Calculated properties

the reaction TiF4* + SiCl3* → TiF3* + SiCl3F* on Si/Ti-terminated Ti5Si3(0001) was studied in r2SCAN+rVV10//rev-vdW-DF2 (remark: this method puts whole depositions too far uphill; run without spin, with rev-vdW-DF2's change with spin added; the program warned about an electronic state), where its reaction energy (each species adsorbed separately) equals 0.50 eV.

Within r2SCAN+rVV10, the ligand transfer F* + HBr → Br* + HF, which hands Br to a top Zr atom (originally bonded to 5 F and 3 O) on fluorinated monoclinic ZrO2(-111), with 18.0 F per nm² (1.33 nm² cell) (remark: not checked against measurements; the ligand ends on another atom; the starting site has a lower form; the surface is metastable, as it has a lower form) is found to have a reaction energy (from the most strongly bound state found to the separated products) of 0.82 eV.

dissociation of adsorbed SiH₂I₂ into SiHI₂* and H* on Si-terminated Mo₃Si(110) bearing 3.7 PF₃ per nm² (slab area 1.35 × 10⁻¹⁴ cm² per cell) was studied in RPBE//rev-vdW-DF2 (remark: not checked against measurements; the layer rearranges into a higher form than its reference, and a lower one may exist; an adsorbed state may be short-lived), where its reaction energy (each species adsorbed separately) equals -0.44 eV.

Within ωB97M-V//r2SCAN+rVV10, the reaction CH3* + H* → CH4(g) (recombinative desorption) at two bonded surface atoms (Ga-CH3 and As-H) on biaxially strained GaAs(110) (+1.5% in plane, otherwise clean) (slab model with a 1.39 nm² lateral cell) (remark: not checked against measurements) is found to have a reaction energy (to the separated products) of -0.05 eV, a reaction energy (to the adsorbed products, before desorption) of -0.27 eV and a desorption energy of the gaseous product of 0.22 eV.

Within optB88-vdW//rev-vdW-DF2, CH₃C(CH₂)OH* dissociation to CH₃C(CH)OH* + H* at the (100) surface of iridium (remark: not checked against measurements) is found to have a reaction energy (each species adsorbed separately) of -0.24 eV.

The reaction C=C + HBr → C(Br)-CH of one molecule with one C=C bond in a-C:H with a hydrogen content of 36 at.% (simulation cell C₉₆H₅₄) (lowest among the bonds of this kind examined) was studied in r2SCAN on r2SCAN+rVV10 geometries (remark: the same calculation in r2SCAN+rVV10 missed its lab check on reaction energies; the glass is a bond-switching model), where its reaction energy (from the free gas and the empty glass, negative if favourable) equals -1.44 eV.

Within rev-vdW-DF2, the reaction SiH3CH3* → SiH2CH3* + H* on Ni-terminated δ-Ni2Si(100) (axes b < a < c) precovered with 2.9 CH2CHCH2 per nm² (1.05 nm² cell) (remark: not checked against measurements; the layer rearranges into a higher form than its reference, and a lower one may exist) is found to have a reaction energy (each species adsorbed separately) of -0.11 eV.

the reaction N2H4* → 2 NH2* on Pt(111) was studied in RPBE//rev-vdW-DF2 (remark: not checked against measurements), where its reaction energy (each species adsorbed separately) equals -0.38 eV.